Calculated properties

With r2SCAN+D3(BJ), we obtain for a sheet of BiSbSe3 (R3m) (2 layers) (remark: doubtful) an ionization potential of 5.55 eV. Calculations on a neutral Ag antisite on the In site in tetragonal silver indium diselenide (32-atom cell) with r2SCAN yield a mean outward shift of the defect site's first shell of neighbours of -0.004 Å and a largest shift of a host atom of 0.115 Å.